α-cristobalite SiO₂ (101) with silanol number αOH = 4.9 nm⁻² (single silanols), surface O atom (bonded to Si, and to Hf of the adsorbate; 0.4 Å below the adsorbate-free surface's top heavy atom) beside the adsorbed product of the step Hf-O-H* + GaMe3 → Hf-O-GaMe2* + CH4 (earlier: HfCl4 binds at O-H and loses Cl as HCl, then H2O replaces the grafted group's Cl with OH, releasing HCl (three times)), surface concentration Γ = 0.61 nm⁻²; r²SCAN+rVV10 (remark: the product may have lower forms); O–Si bond length 1.61 Å; bond length between surface O and adsorbate Hf 1.94 Å